{"compound": "BaPtZn3", "space_group": "I4mm, no. 107", "method": "DFT-PBEsol", "E_form [eV per atom]": -0.39}
{"compound": "Nb2Pd9Sb", "space_group": "P4/mmm, no. 123", "system": "Pd_{Nb}×, 24-atom cell, from the pure elements", "method": "r2SCAN+SOC", "remark": "doubtful: it includes the strain energy of another functional's geometry", "ΔEf [eV]": 0.47}
{"compound": "P4PdSi3", "space_group": "I-42m, no. 121", "system": "P_{Si}× (site 1 of 2), 32-atom cell, from the pure elements", "method": "SevenNet-0 (machine-learned potential)", "ΔEf [eV]": 0.56}
{"compound": "AgCaF4", "space_group": "I41/a, no. 88", "system": "(101) surface plane, 9.9 Å film", "method": "rev-vdW-DF2", "remark": "doubtful: it includes the strain energy of another functional's geometry", "surface energy [J m⁻²]": 0.28}